DFT results

With r²SCAN+rVV10, we obtain for SnHgAg₂Te₂Se₂ (#42) a density of 6.47 g cm⁻³.